Computed values

Compound	Symmetry	Case	Method	Remark	Result
Ag5Sn	-	(010) film, about 9 Å thick ({110} on the underlying cubic axes)	r2SCAN	doubtful	E_vac − EF 3.92 eV
Mg3Y3PdGa2	P31m	neutral magnesium-on-gallium antisite, 27-atom cell	optB88-vdW	-	mean density of states in a window of roughly ±0.4 eV centred on EF 0.746 states/eV per atom
BaAg2Ge2	I4/mmm	(100) surface, 9.1 Å film	optPBE-vdW	doubtful: it includes the strain energy of another functional's geometry	surface energy 0.82 J/m2
YNi4Cd	F-43m	-	PBEsol	-	volume 13.9 Å³/atom
La3GeN	P4/mbm	(100) surface, 3.5 Å film	HSE06	-	mean density of states in a window of roughly ±0.2 eV centred on EF 1.239 states/eV per atom
KTlCl2	Fm-3m	-	r2SCAN	-	volume 27.6 Å³/atom
Hf2ZrNbS8	P-3m1	-	HSE06+D3(BJ)	-	mean density of states in a window of roughly ±0.4 eV centred on EF 0.175 states/eV per atom
Mo3GeSi5	Imm2	-	PBEsol	-	mean density of states in a window of roughly ±0.2 eV centred on EF 0.090 states/eV per atom; Hill shear modulus 182.8 GPa; E_Hill 426.1 GPa; isotropic Poisson ratio (VRH) 0.166; isotropic aggregate VP 8.169 km/s; vt (polycrystal) 5.172 km/s
HfZr5N5(100)	C2/m	14.5 Å film	r2SCAN	-	mean density of states in a window of roughly ±0.2 eV centred on EF 0.429 states/eV per atom
DyAgPb(11-20)	P63mc	4.8 Å film	CHGNet 0.3.0 (machine-learned potential)	-	surface energy 0.46 J/m2
ZrNbAlC	P-6m2	neutral carbon vacancy, 32-atom cell	HSE06	-	mean density of states in a window of roughly ±0.4 eV centred on EF 0.370 states/eV per atom
RhGaSe3	P21/m	sheet, 3 layers	sX-LDA	-	CBM depth below vacuum 4.74 eV
LaRuSi2	P21/m	Y substituting for La, 1 in 8	r2SCAN	-	ΔE_sub -0.03 eV
Ba3TaSn2O9	P4/mmm	neutral barium interstitial, 30-atom cell, from the pure elements	r²SCAN+D3(BJ)	-	defect formation energy 10.99 eV
TiNb6Ga	Amm2	gallium-site silicon, 1 in 4	HSE06	-	mean density of states in a window of roughly ±0.4 eV centred on EF 0.848 states/eV per atom
nickel metavanadate(001)	C2/c	10.6 Å film	HSE06	-	surface energy 0.74 J/m2
Ta2Ni3	P4/nmm	(100) surface, 7.8 Å film	PBEsol	-	calculated band gap Eg 0.00 eV
Zr2InAl(100)	I-4m2	6.2 Å film	PBEsol	-	E_vac − EF 3.84 eV
K2Sn4Se5S3	P1	-	r2SCAN	-	formation energy per atom -0.73 eV/atom
Mg2SeI2	P-3m1	sheet, 1 layer	SCAN+rVV10	-	CBM depth below vacuum 3.26 eV
Sr2Zn4AlGe3	P-4m2	neutral Ge vacancy (4-fold site), 30-atom cell	LDA	-	mean density of states in a window of roughly ±0.4 eV centred on EF 0.270 states/eV per atom
ThOPo	P4/nmm	-	rVV10	-	volume 25.6 Å³/atom
BaRh6Si4	P-6m2	-	r2SCAN	-	mean density of states in a window of roughly ±0.4 eV centred on EF 0.341 states/eV per atom
RbAlS2	Ama2	(110) surface, 5.2 Å film	r2SCAN	-	mean distance to the closest neighbouring atom 2.405 Å; extent of the slab's atomic coordinates along the surface normal 4.301 Å; minimum interatomic distance 2.077 Å
Zr2ZnIn(100)	I4/mmm	10.8 Å film	HSE06	-	E_vac − EF 3.91 eV
MnNiSTe	R3m	sheet, 2 layers	r²SCAN+rVV10	doubtful	mean distance to the closest neighbouring atom 2.327 Å; distance between the outermost atomic planes 9.547 Å; average layer spacing d_avg 6.298 Å
TiVW(100)	P4/nmm	10.8 Å film	PET-OMAD-S (machine-learned potential)	-	surface energy 2.64 J/m2
Sn3AsTe2	-	(110) film, about 12 Å thick (on the ordered crystal's own axes)	r2SCAN	-	E_vac − EF 4.43 eV
RhNi3Al4	P4/mmm	nickel-site copper (site 1 of 2), 1 in 12	PBEsol	-	mean density of states in a window of roughly ±0.4 eV centred on EF 0.450 states/eV per atom
Pt3S2Se2Te2(010)	Cm	7.7 Å film	PBEsol	-	mean distance to the closest neighbouring atom 2.404 Å; extent of the slab's atomic coordinates along the surface normal 6.722 Å; minimum interatomic distance 2.248 Å
Ca2Hf3O8	C2/m	(100) surface, 5.2 Å film	r2SCAN	-	VBM depth below vacuum 4.36 eV
Nb2CoNi3	P63/mmc	-	PBEsol	-	volume 12.5 Å³/atom